DFT results

According to rev-vdW-DF2, the decomposition step of surface-bound cyclic C(CHCH3)CHCH(O)CHCH to cyclic C(CCH3)CHCH(O)CHCH plus adsorbed H on Ru(10-11) has a C-H bond length in the transition state (breaking bond) of 1.64 Å, a ν‡ (magnitude of the imaginary frequency, fixed slab) of 783 cm⁻¹, a net Bader charge on the adsorbate in the activated complex of -1.13 e and a zero-point vibrational energy correction to the forward reaction barrier of -0.14 eV.
At the rev-vdW-DF2 level, the step in which adsorbed CH3C(O)CC(CH3)O and adsorbed O react to give adsorbed CH3C(O)CC(CH2)O and adsorbed OH on Ir(211) shows a C-H bond length in the transition state (breaking bond) of 1.52 Å, a dTS(H-O), forming bond of 1.16 Å, a ν‡ (magnitude of the imaginary frequency, fixed slab) of 1138 cm⁻¹, a net Bader charge on the adsorbate in the activated complex of -1.30 e and a zero-point vibrational energy correction to the forward reaction barrier of -0.16 eV.